Compound & Space group & System & Functional & Remark & Result \\
\hline
Ti$_{2}$AlN(0001) surface & R$\bar{3}$m, rhombohedral & Ti termination above N and, on the other side, Al termination above Ti & DFT (r2SCAN) & - & average surface energy 2.10 J m⁻²; mean direction-averaged surface stress (tensile positive) 1.5 N/m \\
orthorhombic PtSi & Pnma, orthorhombic & chromium dissolved at low concentration & DFT (r2SCAN) & it replaces Pt; with a chemical potential of -1.38 eV for the replaced atom & enthalpy of solution from the pure element -0.56 eV \\
Bi$_{3}$Te$_{4}$(0001) surface & R$\bar{3}$m, rhombohedral & Te termination above Bi & r2SCAN+rVV10 & - & out-of-plane displacement of outer tellurium atoms (positive away from the slab centre) 0.03 Å \\
MgCuP & Pnma, orthorhombic & - & DFT (r2SCAN) & - & ΔH$_{f}$ -0.51 eV atom⁻¹ \\
PrRuSn(001) surface & Pnma, orthorhombic & Pr termination above Sn & DFT (r2SCAN) & - & mean in-plane tensile surface stress 0.9 N/m \\
NbAs(001) surface & I4$_{1}$md, tetragonal & As termination above Nb & DFT (r2SCAN) & - & workfunction 5.34 eV \\
AlAs & - & diffusion of interstitial Ni, q = 0 & DFT (r2SCAN) & - & E$_{m}$ (3D) 0.56 eV \\
Mg$_{3}$WN$_{4}$ & Pmn2$_{1}$, orthorhombic & antisite N on the W sublattice & r2SCAN with HSE06 band edges & - & number of singly occupied orbitals in the +3 charge state 0.00; number of singly occupied orbitals in the +2 charge state 1; number of singly occupied orbitals in the +1 charge state 0.00; number of singly occupied orbitals in the 0 charge state 1; number of singly occupied orbitals in the -1 charge state 0.00 \\
GaAs & - & complex of B replacing Ga and a missing Ga atom & DFT (r2SCAN) & B_Ga–v_Ga can rearrange into a lower defect; v_Ga can rearrange into a lower defect & binding energy (positive if bound) for B$_\text{Ga}^{0}$ + v$_\text{Ga}^{-}$ ⇌ (B$_\text{Ga}$–v$_\text{Ga}$)$^{-}$ 0.07 eV; binding energy (positive if bound) for B$_\text{Ga}^{0}$ + v$_\text{Ga}^{2-}$ ⇌ (B$_\text{Ga}$–v$_\text{Ga}$)$^{2-}$ 0.08 eV; binding energy (positive if bound) for B$_\text{Ga}^{0}$ + v$_\text{Ga}^{3-}$ ⇌ (B$_\text{Ga}$–v$_\text{Ga}$)$^{3-}$ 0.03 eV \\
LaCu$_{2}$Si$_{2}$(101) surface & I4/mmm, tetragonal & La termination above Cu and, on the other side, Cu termination above Si & DFT (r2SCAN) & - & average surface energy 1.57 J m⁻²; mean direction-averaged surface stress (tensile positive) 1.1 N/m \\
Sr3In2P4 & Pnnm & In on Sr's site, site 2a at 0 0 0 & r2SCAN+rVV10 with HSE06 band edges & - & number of singly occupied orbitals in the +1 charge state 0.00; number of singly occupied orbitals in the 0 charge state 1; number of singly occupied orbitals in the -1 charge state 0.00 \\
Nb3Ga2 & P4/mbm & (100) surface, ending in half a plane of Nb over Ga & DFT (r2SCAN) & - & mean in-plane tensile surface stress 1.4 N/m \\
P & Cmce, orthorhombic & - & hybrid DFT (HSE06) & - & calculated E$_{g}$ (monolayer) 1.52 eV \\
fcc La(110) surface & Fm$\bar{3}$m, cubic & La termination above La & DFT (r2SCAN) & - & γ$_{surf}$ 0.81 J m⁻² \\
Ca2Fe7O11 & C2/m & (11-1) surface, ending in FeO over Fe3O3, from the bulk band edges & DFT (r2SCAN) & - & ionization energy 4.35 eV \\
SrNb8O14 & Pbam & - & DFT (r2SCAN) & - & energy above hull (E$_{hull}$) 0.0 meV atom⁻¹; atomization energy per atom 6.81 eV atom⁻¹; density 6.19 g/cm³ \\
Ge$_{2}$ON$_{2}$ & Cmc2$_{1}$, orthorhombic & Sb replacing Ge, reservoirs: phases into which the host would decompose & r2SCAN with HSE06 band edges & - & formation energy with the Fermi level at midgap 2.24 eV \\
hexagonal GeSb$_{4}$Te$_{7}$(0001) surface & P$\bar{3}$m1, trigonal & Te termination above Sb, Te and Sb, from the bulk band edges & hybrid DFT (HSE06) & - & E$_{vac}$ − E$_{CBM}$ 4.17 eV \\
Mg$_{2}$HgCdS$_{4}$ & I$\bar{4}$2m, tetragonal & antisite Hg on the Cd sublattice, under the most favorable growth conditions for the defect & r2SCAN with HSE06 band edges & - & formation energy (charge +2, Fermi level at VBM) -0.42 eV; formation energy (charge 0, Fermi level at VBM) 0.08 eV \\
Ni3Cu & R-3m & (0001) surface, ending in Cu over Ni & DFT (r2SCAN) & - & workfunction 4.96 eV \\
Cu$_{3}$Ga$_{2}$(SeO$_{3}$)$_{6}$(010) surface & P2$_{1}$/c, monoclinic & half a layer of O termination above Se (out of Se$_{2}$O), O, O (out of 4 O), 2 Ga (out of CuGa$_{2}$) and 4 O, from the bulk band edges & hybrid DFT (HSE06) & - & E$_{vac}$ − E$_{CBM}$ 4.67 eV \\
Ba$_{4}$HfAs$_{4}$(110) surface & P4$_{2}$/nmc, tetragonal & 2 Ba termination above 2 As & r2SCAN+rVV10 & - & out-of-plane displacement of outer barium atoms (positive away from the slab centre) -0.08 Å \\
CdI & P$\bar{3}$m1, trigonal & - & hybrid DFT (HSE06) & - & calculated E$_{g}$ (monolayer) 3.12 eV \\
Ta$_{3}$AlC$_{2}$ MAX phase & - & phosphorus dissolved at low concentration & DFT (r2SCAN) & it replaces Al & solution enthalpy at the solid solubility limit 2.01 eV; volume change -3.7 Å³ per solute atom \\